{"compound": "non-crystalline In–Ga–Zn oxide with [In]:[Ga]:[Zn] = 5:1:6", "system": "H atom (neighbours Zn at 1.81 Å (which has 3 O), In at 1.93 Å (5 O); nearest O at 2.76 and 2.79 Å) at an O vacancy holding one H (charge +1; as H on metal; the missing O was bonded to 2 In and 2 Zn; nearest metals Zn at 1.7 Å, In at 2.0 Å, In at 2.6 Å, Zn at 2.8 Å and Zn at 3.0 Å)", "method": "r2SCAN meta-GGA", "remark": "such values missed their lab check, which had only other elements; a learned potential made the glass", "²H NMR quadrupolar coupling parameter C_Q [MHz]": 0.057, "electric field gradient asymmetry parameter": 0.22}
{"compound": "(111)-oriented germanium in which every top surface atom carries one H atom", "system": "etch step (*Ge)GeH3 + *Ge-H → *Ge + *Ge + GeH4(g) (GeH4 leaving, with a neighbour's H; once the site has reacted with 2 H2), supercell cross-section 1.25 nm²", "method": "r2SCAN+rVV10", "remark": "not checked against measurements; may include the relief of strain in an etched pit", "reaction energy to the adsorbed products, before desorption [eV]": 0.83}
{"compound": "product complex of the gas-phase ligand exchange Ir(hfac)(CO)2 + Al(CH3)3 → Ir(CH3)(CO)2 + Al(hfac)(CH3)2", "system": "singlet; hfac: hexafluoroacetylacetonate", "method": "ωB97X-D3(BJ)", "Ir–O distance (bond broken in the reaction) [Å]": 3.36, "Mayer bond order of the reaction's scissile Ir–O bond": 0.00, "Al–C distance (bond broken in the reaction) [Å]": 3.03, "Mayer bond order of the reaction's scissile Al–C bond": 0.12, "Ir-C internuclear distance for the bond formed in going from reactants to products [Å]": 2.11, "MBO(Ir–C) for the bond formed during the reaction": 0.83}
{"compound": "Ru(0001) with 0.25 ML of O in hcp hollows, (2×2)", "system": "band of the C-H stretch of CH bonded to two C and Pt (the higher in wavenumber of 2 such; 3 modes per cell) at the reacting site after the step Pt(MeCp)Me3 → Pt(MeCp)Me2* + Me*, supercell cross-section 1.0 nm²", "method": "r2SCAN+rVV10", "remark": "the product may have lower forms", "average length of the stretching bonds [Å]": 1.081, "Cartesian interatomic force constant along the bond [eV/Å²]": 33.9}
{"compound": "w-AlN", "system": "O_N-Ca_Al, charge 0, atom: Al with 3 N at 1.85 to 1.89 Å and 1 O at 1.88 Å, 1.9 Å from the defect", "method": "r2SCAN meta-GGA", "QTAIM atomic charge of Al in the ground state [e]": 2.41, "change in Al Bader charge relative to the perfect crystal [e]": 0.01}
{"compound": "volume diffusion of oxygen in copper", "method": "r2SCAN+rVV10", "remark": "the same calculation in r2SCAN missed its lab check", "energy barrier for interstitial O migration [eV]": 0.63}
{"compound": "clean (001)-oriented monoclinic HfO2 surface", "system": "O atom (bonded to Ru, and to 2 Hf of the surface; one of 2 alike) of intact adsorbed RuO4, θ = 0.95 nm⁻²", "method": "r2SCAN ΔSCF on r2SCAN+rVV10 geometries", "remark": "its lab check passed, but had no case like this; the surface is metastable, as it has a lower form; a bond of the surface opens", "EB(O 1s) (adsorbate-free surface E_vac = 0, calibrated to one experimental line) [eV]": 536.49, "EB(O 1s) − EB(substrate O 1s) [eV]": 0.44, "initial-state term of ΔEB(O 1s) relative to the substrate line [eV]": 0.73, "final-state component of the O 1s CLS (referenced to the substrate line) [eV]": -0.29}
{"compound": "substitutional Mg on Si sites at the (113) twin boundary in C54 TiSi2", "system": "areal solute density 1.4 atoms/nm², lattice parameters ordered a < b < c", "method": "RPBE", "remark": "not checked against measurements", "segregation energy from the same sort of site in bulk TiSi2 (negative if bound) at the most stable site [eV]": -1.50}
{"compound": "an O vacancy near the interface of SiO2 on the polar faces of 4H-SiC (model 3)", "system": "1.1 Å into the amorphous SiO2 from interface 1, the Si face, (0001), of 4H-SiC against SiO2, at a site bonded to 2 Si", "method": "HSE06 hybrid DFT", "remark": "one site in one model; one charge is only metastable; this method missed its lab check", "E_opt(-1 → 0) above EV of 4H-SiC [eV]": 2.72, "reorganisation energy released in charge state 0 after vertical charge transition from -1 [eV]": 0.83, "configuration coordinate displacement ΔQ for the 0/-1 transition [amu^½ Å]": 4.9}
{"compound": "gaseous CoCp(CO)(NMe3)", "system": "name: carbonyl(cyclopentadienyl)(trimethylamine)cobalt", "method": "PBE0-D3(BJ)//ωB97X-D3(BJ)", "remark": "a ground state's spin is unsure", "singlet–triplet electronic energy gap (ES − ET) [eV]": 0.20}
{"compound": "non-crystalline In–Ga–Zn oxide with [In]:[Ga]:[Zn] = 4:1:1", "system": "O atom (bonded to 4 In; 3.06 Å from the defect) at an O vacancy (charge +2; the missing O was bonded to 3 In and 1 Ga; nearest metals Ga at 2.3 Å, In at 2.6 Å, In at 2.6 Å, In at 2.6 Å and Zn at 2.7 Å)", "method": "HSE06 on r2SCAN geometries", "remark": "such values missed their lab check; a learned potential made the glass", "¹⁷O NMR quadrupolar coupling parameter C_Q [MHz]": -2.84}
{"compound": "vapor-phase conversion of WO2Cl2 and AlH(CH3)2 into WH(O)2Cl and Al(CH3)2Cl by exchange of ligands", "method": "PW6B95-D3(BJ)//ωB97X-D3(BJ)", "remark": "not checked against measurements", "enthalpy of reaction at 298 K [kJ mol⁻¹]": -42.3}
{"compound": "lead-doped Si3Ge (P-4m2) containing 7.5×10²⁰ cm⁻³ of substitutional Pb_Ge (6.25% of that sublattice)", "system": "ordered alloy, periodic dopants in charge state q = 0, undoped lattice parameters from r2SCAN, w/o SOC", "method": "r2SCAN meta-GGA", "remark": "not checked against measurements", "conduction band velocity normalized to the undoped band's at the level one electron per dopant would reach (corrected for the dopant array's band folding)": 1, "conduction-band unfolding weight at the nominal Fermi energy for one electron per impurity [%]": 98, "Pb-projected weight of the conduction band at the EF expected for one electron per dopant [%]": 2.2, "pre-doping CB weight on the replaced atom at EF for 1 e⁻ per dopant [%]": 1.7}
{"compound": "bare beta-Ga2O3 (010)", "system": "band of the antisymmetric C-H stretch of CH3 bonded to Si (4 modes per cell) at the reacting site after the step SiMe3(NMe2) → SiMe3* + NMe2*, supercell cross-section 1.4 nm²", "method": "r2SCAN+rVV10", "remark": "such values missed their lab check in r2SCAN+rVV10; the product may have lower forms", "intensity-weighted mean harmonic frequency [cm⁻¹]": 3080, "0→1 transition wavenumber (Morse oscillator estimate) [cm⁻¹]": 2951, "harmonic band position after H → D exchange [cm⁻¹]": 2277}
{"compound": "h-BN-like bulk Zn0.67Mg0.33O (layers kept flat) with 4.17% of the cations replaced by Li and 2.08% of the O atoms removed for charge compensation", "system": "zero external stress, random alloy modelled by one Zn30Mg16Li2O47 SQS", "method": "r2SCAN+rVV10", "ECN(O)": 4.7, "mean bond length at O sites [Å]": 2.029}
{"compound": "Ru2Al3", "space_group": "I4/mmm", "system": "point defect Co_Al, lowest-energy inequivalent site, rich limits bounded by the elemental phases or spontaneous vacancy formation, competing compounds not considered", "method": "PBEsol on r2SCAN geometries", "remark": "not checked against measurements", "Co impurity formation energy in the Ru-rich limit, referenced to bulk Co [eV]": 0.82, "Co impurity formation energy in the Al-rich limit, referenced to bulk Co [eV]": 1.94}